With LDA, we obtain for HgLuSn in F-43m a density of states within about 0.2 eV of the Fermi energy of 0.598 states/eV per atom, a mean carrier speed at the Fermi energy of 6.011 10⁵ m/s, a shear modulus (VRH average) of 2.57 GPa, a Hill-averaged Young's modulus of 7.61 GPa, a single-crystal elastic constant C11 of 75.75 GPa and a single-crystal elastic constant C12 of 67.95 GPa.